Calculated properties

tetragonal strontium manganese silicide SrMnSi (P4/nmm, #129), (100) face, 3.9 Å thick by LDA → DOS within ~0.2 eV of EF 0.998 states/eV per atom, spin polarization ratio near the Fermi energy -9.16 %, max. atomic spin moment ms 2.425 μ_B
Ti3NbC2N2 (R3m), (11-20) surface, 6.1 Å film by HSE06 → DOS within ~0.2 eV of EF 0.342 states/eV per atom
rhombohedral Sr4In2Ga intermetallic (R-3m, #166) by HSEsol → DOS within ~0.2 eV of EF 0.805 states/eV per atom
tetragonal Ir2Co3 intermetallic (I4/mmm, #139), (110) face, 3.7 Å thick by r2SCAN → DOS within ~0.2 eV of EF 0.998 states/eV per atom, spin polarization ratio near the Fermi energy -31.44 %, max. atomic spin moment ms 2.134 μ_B
tetragonal LaIrRhSnP (P4/nmm, #129) by r2SCAN → DOS within ~0.2 eV of EF 0.359 states/eV per atom
CaPd2Sn, (100) film, about 8 Å thick (on the ordered crystal's own axes), with Pb for the outermost Sn by r2SCAN → DOS within ~0.2 eV of EF 0.546 states/eV per atom
Ti2In5, (100) film, about 10 Å thick, with Cd for the outermost In by HSE06 (remark: doubtful) → DOS within ~0.2 eV of EF 0.368 states/eV per atom
YCuBi2 (P4/nmm), (101) surface, 8.1 Å film by LDA → DOS within ~0.2 eV of EF 0.257 states/eV per atom
rhombohedral lanthanum iron silicide LaFe2Si (R3m, #160), (11-20) face, 3.9 Å thick by HSE12s → DOS within ~0.2 eV of EF 0.347 states/eV per atom, spin polarization ratio near the Fermi energy -57.21 %, max. atomic spin moment ms 3.115 μ_B
orthorhombic palladium nickel phosphide PdNi2P (Cmcm, #63), (001) face, 9.7 Å thick by r2SCAN → DOS within ~0.2 eV of EF 0.549 states/eV per atom
tetragonal Ti2Mo2Ru intermetallic (I4/mmm, #139), (110) face, 4.4 Å thick by WC → DOS within ~0.2 eV of EF 1.171 states/eV per atom
tetragonal manganese cobalt telluride MnCoTe2 (P-4m2, #115) by r²SCAN+rVV10 → DOS within ~0.2 eV of EF 0.702 states/eV per atom, Fermi velocity averaged over the Fermi surface 3.546 10⁵ m/s, spin polarization ratio near the Fermi energy -10.83 %, max. atomic spin moment ms 3.742 μ_B
monoclinic AgSn2Bi intermetallic (P2_1/m, #11), (100) face, 7.9 Å thick by r2SCAN → DOS within ~0.2 eV of EF 0.346 states/eV per atom
tetragonal Zr4MnRh3 intermetallic (P4/mmm, #123) by r2SCAN → DOS within ~0.2 eV of EF 0.705 states/eV per atom
rhombohedral Bi2AsS (R-3m, #166), (11-20) face, 4.0 Å thick by r²SCAN+SOC → DOS within ~0.2 eV of EF 0.452 states/eV per atom
Mn3Ga2Al (Cmmm), (100) surface, 7.6 Å film by LDA (remark: doubtful) → DOS within ~0.2 eV of EF 0.886 states/eV per atom, spin polarization ratio near the Fermi energy -8.11 %